{"compound": "Na4Fe3ZnAs4", "space_group": "Pmm2", "system": "+0.5% [100] uniaxial strain", "method": "GGA-PBE", "volume [Å³ per atom]": 19.0}